antipolar orthorhombic (Pbca) Hf₀.₅Zr₀.₅O₂ doped with 3.12 cat.% Zn, charge-compensated by oxygen vacancies on 1.56% of the O sites, lattice-matched to the polar phase's (111) plane under +2% biaxial strain, own minimum-energy orientation, cation disorder from a single Zr₁₆Hf₁₅ZnO₆₃ SQS; r²SCAN+rVV10 (remark: not checked against measurements); total energy relative to the ferroelectric orthorhombic (Pca2_1) film 1.3 meV per formula unit
Er-doped tetragonal (P42/nmc) HfO₂ with Er on 6.25% of cation sites and compensating vacancies on 1.56% of O sites, lattice-matched to the polar phase's (111) plane under 0% biaxial strain, own minimum-energy orientation, cation disorder from a single Hf₃₀Er₂O₆₃ SQS; DFT-LDA (remark: the same calculation in r2SCAN+rVV10 missed its lab check; the tetragonal cell is distorted, and is tetragonal only on average); total energy relative to the ferroelectric orthorhombic (Pca2_1) film 29.0 meV per formula unit
Ti-substituted Hf₀.₅Zr₀.₅O₂ (monoclinic, P21/c) with a Ti cation fraction of 12.5%, lattice-matched to the polar phase's (111) plane under +2% biaxial strain, own minimum-energy orientation, cation disorder from a single Hf₁₄Zr₁₄Ti₄O₆₄ SQS; r²SCAN+rVV10 (remark: not checked against measurements); total energy relative to the ferroelectric orthorhombic (Pca2_1) film -13.8 meV per formula unit
Hf₀.₅Zr₀.₅O₂:Gd (Pca2₁, 12.5% cation-site substitution, 3.12% of O sites vacant for charge balance), lattice-matched to the polar phase's (111) plane under +2% biaxial strain, own minimum-energy orientation, cation disorder from a single Hf₁₄Zr₁₄Gd₄O₆₂ SQS; GGA-PBEsol (remark: not checked against measurements; the polar phase is strongly distorted; the best-oriented polar phase is strongly distorted); total energy relative to the ferroelectric orthorhombic (Pca2_1) film 0.0 meV per formula unit
polar orthorhombic (Pca21) HfO2 with Gd on 12.5% of the cation sites and compensating vacancies on 3.12% of the O sites, clamped to the polar phase's (111) plane at -2% biaxial strain, in its own lowest orientation, one quasi-random Hf28Gd4O62 cell; GGA-PBEsol (remark: not checked against measurements); total energy relative to the ferroelectric orthorhombic (Pca2_1) film -0.2 meV per formula unit
monoclinic Hf₀.₅Zr₀.₅O₂, space group P21/c, doped with scandium (12.5% of cation sites) and containing 3.12% compensating oxygen vacancies, lattice-matched to the polar phase's (001) plane under -2% biaxial strain, own minimum-energy orientation, cation disorder from a single Hf₁₄Zr₁₄Sc₄O₆₂ SQS; r²SCAN+rVV10 (remark: not checked against measurements; the polar phase is strongly distorted); total energy relative to the ferroelectric orthorhombic (Pca2_1) film -12.1 meV per formula unit
m-phase ZrO₂ (P21/c), uncompensated V_O site fraction 1.56%, epitaxially constrained to the polar phase's +2% biaxially strained (001) plane, in its own most stable orientation, Zr₃₂O₆₃ cell; r2SCAN meta-GGA (remark: not checked against measurements); total energy relative to the ferroelectric orthorhombic (Pca2_1) film -75.0 meV per formula unit
cation-codoped polar orthorhombic ZrO₂ containing La (6.25% of cation sites) and Ta (6.25% of cation sites), lattice-matched to the polar phase's (001) plane under +2% biaxial strain, own minimum-energy orientation, cation disorder from a single Zr₂₈La₂Ta₂O₆₄ SQS; GGA-PBEsol (remark: not checked against measurements); total energy relative to the ferroelectric orthorhombic (Pca2_1) film -9.2 meV per formula unit
antipolar orthorhombic (Pbca) Hf₀.₅Zr₀.₅O₂ doped with 3.12 cat.% Sr, charge-compensated by oxygen vacancies on 1.56% of the O sites, lattice-matched to the polar phase's (001) plane under +3% biaxial strain, own minimum-energy orientation, cation disorder from a single Zr₁₆Hf₁₅SrO₆₃ SQS; HSE06 on r²SCAN+rVV10 geometries (remark: not checked against measurements); total energy relative to the ferroelectric orthorhombic (Pca2_1) film -22.3 meV per formula unit
antipolar orthorhombic (Pbca) Hf₀.₅Zr₀.₅O₂ doped with 6.25 cat.% Ba, charge-compensated by oxygen vacancies on 3.12% of the O sites, lattice-matched to the polar phase's (111) plane under -2% biaxial strain, own minimum-energy orientation, cation disorder from a single Hf₁₅Zr₁₅Ba₂O₆₂ SQS; HSE06 on r²SCAN+rVV10 geometries (remark: not checked against measurements); total energy relative to the ferroelectric orthorhombic (Pca2_1) film -34.4 meV per formula unit
monoclinic (P21/c) Hf0.5Zr0.5O2, clamped to the polar phase's (011) plane at -1% biaxial strain, in its own lowest orientation, one quasi-random Hf16Zr16O64 cell; DFT-LDA (remark: not checked against measurements); total energy relative to the ferroelectric orthorhombic (Pca2_1) film 21.2 meV per formula unit
Lu-doped tetragonal (P42/nmc) HfO₂ with Lu on 6.25% of cation sites and compensating vacancies on 1.56% of O sites, lattice-matched to the polar phase's (001) plane under -2% biaxial strain, own minimum-energy orientation, cation disorder from a single Hf₃₀Lu₂O₆₃ SQS; GGA-PBEsol (remark: the same calculation in r2SCAN+rVV10 missed its lab check); total energy relative to the ferroelectric orthorhombic (Pca2_1) film 35.5 meV per formula unit